Calculated properties

[transition-state theory on optB88-vdW//r²SCAN+rVV10 (no better than guessing on published processes)] clean Mo(110) versus hydroxylated monoclinic ZrO2(-111) with bridging OH at 4.5 per nm², initial uptake of MoO2Cl2 after the inhibitor acetylacetone (enol) (100 Pa; a full layer wherever it stays), P_prec = 10 Pa (remark: r2SCAN+rVV10 missed its lab check on sticking probabilities; first steps on ideal surfaces, not a film's selectivity; the limits are for a further step that takes 1 s or no time; this approach missed its lab check on selectivity; uptake on Mo(110) is rough; uptake on ZrO2 may be too low): lower bound on the uptake rate on Mo(110) relative to that on ZrO2 at 550 °C, as log10 = -0.8, orders of magnitude by which uptake on Mo(110) is faster than on ZrO2 at 550 °C, upper limit = 2.4